Simulation summary

formula	case	method	⟨d(Mg–N)⟩ over 4 N neighbors of the defect Mg [Å]	net spin magnetic moment [μB]
wurtzite gallium nitride	In–Mg complex (In(Ga)–Mg(Ga)), q = -1, point group Cs	r2SCAN	2.026	0